With DFT-PBEsol, we obtain for the band of the skeletal bend at N bonded to two C, Ge and Hf (mixed with the skeletal bend at Ge bonded to three Ge and N; rock of CH3 bonded to C; the highest in wavenumber of 3 such; one mode per cell) at the reacting site after the step Hf(NEtMe)4 → Hf(NEtMe)3* + NEtMe* on unpassivated Ge(100) reconstructed into asymmetric dimers with p(2×2) periodicity (1.3 nm² per periodic cell) (remark: not checked against measurements; another conformer than in r2SCAN+rVV10; the product may have lower forms) an infrared intensity I_⊥ (per cell, field perpendicular to the surface plane) of 0.1 km/mol.

Calculations on the band of the Zn-C stretch of CH2 bonded to C and Zn (mixed with the Ga-O stretch of O bonded to Ga, In and Zn; one mode per cell) at the reacting site after the step O-H* + ZnEt2 → O-ZnEt* + C2H6 on amorphous InGaZnO4 surface with 6.9 OH groups per nm² (1.2 nm² per periodic cell) with rev-vdW-DF2 (remark: not checked against measurements; one small patch, and a learned potential made the glass; the product may have lower forms) yield an infrared intensity I_⊥ (per cell, field perpendicular to the surface plane) of 5.7 km/mol.

With r2SCAN+rVV10, we obtain for the band of the Hf-Cl stretch of Cl bonded to Hf (one mode per cell) at the reacting site after the step HfCl4 → HfCl3* + Cl* on pristine β-Ga2O3(010) (1.4 nm² per periodic cell) (remark: not checked against measurements; other bonds also changed, which the equation doesn't show; the product may have lower forms) an infrared intensity I_⊥ (per cell, field perpendicular to the surface plane) of 19 km/mol.

With r2SCAN+rVV10, we obtain for the band of the bend of CH bonded to two C and two Mo (mixed with the bend of CH bonded to two C and Mo; C-C stretch of CH bonded to two C and Mo; the 3rd highest in wavenumber of 5 such; one mode per cell) at the reacting site after the step C5H5* → C5H4* + H* (earlier: Cp is adsorbed alone) on bare Mo(110) surface (1.1 nm² per periodic cell) (remark: not checked against measurements; the product may have lower forms) an infrared intensity I_⊥ (per cell, field perpendicular to the surface plane) of 3.0 km/mol.

Calculations on the band of the Si-H stretch of SiH bonded to three Si (one mode per cell) at the reacting site after the step Ge2H6(g) → Ge2H5* + H* (at neighbouring atoms of two dimers in one row (bare Si and bare Ge)) on clean Si(001)-(2×1) surface (2.4 nm² per periodic cell) with rev-vdW-DF2 (remark: not checked against measurements; the product may have lower forms) yield an infrared intensity I_⊥ (per cell, field perpendicular to the surface plane) of 11 km/mol.

With DFT-PBEsol, we obtain for the band of the bend of OH bonded to Hf and Si (one mode per cell) at the reacting site before the step O-HfI3* + H2O → O-HfI2(OH)* + HI (earlier: HfI4 binds at O-H and loses I as HI) on α-cristobalite SiO2(101) slab bearing 4.9 single silanols (≡Si-OH) per square nanometer of surface (1.6 nm² per periodic cell) (remark: not checked against measurements; rough, from few k-points) an in-plane IR intensity per cell (x + y) of 120 km/mol.

Calculations on the band of the antisymmetric C-H stretch of CH3 bonded to N (2 modes per cell) at the reacting site after the step SiMe3* → SiMe2* + Me* (earlier: SiMe3(NMe2) dissociates at its bond to NMe2) on bare Ir(111) surface (1.0 nm² per periodic cell) with DFT-PBEsol (remark: not checked against measurements; the product may have lower forms) yield an infrared intensity I_⊥ (per cell, field perpendicular to the surface plane) of 0.1 km/mol.

Calculations on the band of the bend of OH bonded to Hf and two Zr (the higher in wavenumber of 2 such; one mode per cell) at the reacting site before the step O-HfCl3* + H2O → O-HfCl2(OH)* + HCl (earlier: HfCl4 binds at O-H and loses Cl as HCl) on hydroxylated m-ZrO2(-111) with 4.5 bridging OH/nm² (1.3 nm² per periodic cell) with rev-vdW-DF2 (remark: not checked against measurements) yield an infrared intensity I_⊥ (per cell, field perpendicular to the surface plane) of 36 km/mol.

Calculations on the band of the scissor of NH2 bonded to Si (one mode per cell) at the reacting site after the step N-HfCl3* + N2H4 → N-HfCl2(NHNH2)* + HCl (earlier: HfCl4 binds at N-H and loses Cl as HCl) on β-Si3N4(0001) with 6.0 NH2 and 6.0 NH per nm² (1.5 nm² cell) with r2SCAN+rVV10 (remark: not checked against measurements; the product may have lower forms) yield an infrared intensity I_⊥ (per cell, field perpendicular to the surface plane) of 19 km/mol.

Calculations on the band of the bend of CH bonded to two C and Co (the 5th highest in wavenumber of 6 such; 2 modes per cell) at the reacting site after the step CoCp(CO)2 → Co(C5H5)(CO)* + CO* on bare Rh(111) surface (1.0 nm² per periodic cell) with DFT-PBEsol (remark: not checked against measurements; the product may have lower forms) yield an infrared intensity I_⊥ (per cell, field perpendicular to the surface plane) of 0.6 km/mol.

Calculations on the band of the rock of CH3 bonded to N (the 2nd highest in wavenumber of 4 such; one mode per cell) at the reacting site after the step SiMe3(NMe2) → SiMe3* + NMe2* on bare Au(111) surface (1.2 nm² per periodic cell) with r2SCAN+rVV10 (remark: not checked against measurements; the real surface's full reconstruction is left out; the product may have lower forms) yield an infrared intensity I_⊥ (per cell, field perpendicular to the surface plane) of 0.0 km/mol.

With DFT-PBEsol, we obtain for the band of the symmetric Al-F stretch of F bonded to two Al (mixed with the skeletal bend at Al bonded to three F and three O; one mode per cell) on fluorinated α-Al2O3(0001), with 15.3 bridging F per nm² (1.4 nm² per periodic cell) (remark: not checked against measurements; less sure, as it couples to atoms that were held) an infrared intensity I_⊥ (per cell, field perpendicular to the surface plane) of 660 km/mol.

Calculations on the band of the bend of CH bonded to two C, Pt and Ru (mixed with the C-C stretch of CH bonded to two C, Pt and Ru; the 2nd highest in wavenumber of 8 such; 2 modes per cell) at the reacting site after the step Pt(MeCp)Me3 → C9H15Pt* + H* (Pt(MeCp)Me3 dissociates at a C-H bond of the ring's methyl) on bare Ru(0001) surface (1.0 nm² per periodic cell) with DFT-PBEsol (remark: not checked against measurements; the product may have lower forms) yield an infrared intensity I_⊥ (per cell, field perpendicular to the surface plane) of 2.5 km/mol.

With DFT-PBEsol, we obtain for the band of the rock of NH2 bonded to two Hf (one mode per cell) at the reacting site after the step N-H* + MoO2Cl2 → N-MoO2Cl* + HCl on aminated monoclinic HfO2(001) covered with bridging NH2 (3.8 per nm²) and bridging OH (3.8 per nm²) (1.1 nm² per periodic cell) (remark: not checked against measurements; the product may have lower forms) an infrared intensity I_⊥ (per cell, field perpendicular to the surface plane) of 4.2 km/mol.

With rev-vdW-DF2, we obtain for the band of the symmetric C-H stretch of CH3 bonded to N (8 modes per cell) at the reacting site after the step Hf(NMe2)4 → Hf(NMe2)3* + NMe2* on clean GaN(10-10) slab (1.0 nm² per periodic cell) (remark: not checked against measurements; the product may have lower forms) an infrared intensity I_⊥ (per cell, field perpendicular to the surface plane) of 130 km/mol.

Calculations on the band of the antisymmetric Si-C stretch of CH3 bonded to Si (2 modes per cell) at the reacting site after the step C-H* + SiMe3(NMe2) → C-SiMe3* + HNMe2 on diamond (111) slab with every top-layer C capped by a single H (0.9 nm² per periodic cell) with rev-vdW-DF2 (remark: not checked against measurements; the product may have lower forms) yield an infrared intensity I_⊥ (per cell, field perpendicular to the surface plane) of 0.0 km/mol.

With r2SCAN+rVV10, we obtain for the band of the antisymmetric N-H stretch of NH2 bonded to Al and Hf (one mode per cell) at the reacting site before the step N-H* + N-Hf(NH2)3* → (N)2Hf(NH2)2* + NH3 (earlier: HfCl4 binds at N-H and loses Cl as HCl, then NH3 replaces the grafted group's Cl with NH2, releasing HCl (three times)) on AlN(10-10) surface with each top-layer Al capped by one NH2 and each top-layer N by one H (0.9 nm² per periodic cell) (remark: not checked against measurements) an infrared intensity I_⊥ (per cell, field perpendicular to the surface plane) of 0.1 km/mol.